DFT results

Sr8Bi4Ta3SbO24 (space group P-1, No. 2) by r²SCAN → electron band mass 0.51 m0
Ge2HBr·2H2O (space group Cm) by r2SCAN+rVV10 → electron band mass 0.08 m0
TlPb2Ta3O10 (space group Pmm2, No. 25) by r²SCAN → electron band mass 0.62 m0
PdPt3S4 (space group Cmmm, No. 65) by r2SCAN+rVV10 → electron band mass 0.91 m0